Within r²SCAN, Ca₂BiZrO₆ (space group R3, No. 146) is found to have a rate of change of the band gap with pressure of -0.6 meV/GPa, a theoretical volumetric deformation potential of the energy gap of 0.07 eV, a theoretical logarithmic volume derivative of the minimum direct bandgap of -0.12 eV, a slope of ln(magnetic moment) vs. ln(volume) of 0.22 and a bulk modulus B of 126 GPa. Within r²SCAN+rVV10, C₁₄H₁₄CoN₂O₈ (space group P1̄, No. 2) is found to have a rate of change of the band gap with pressure of -10.7 meV/GPa, a theoretical volumetric deformation potential of the energy gap of 0.20 eV, a theoretical logarithmic volume derivative of the minimum direct bandgap of 0.20 eV, a slope of ln(magnetic moment) vs. ln(volume) of -0.02 and a bulk modulus B of 18.6 GPa.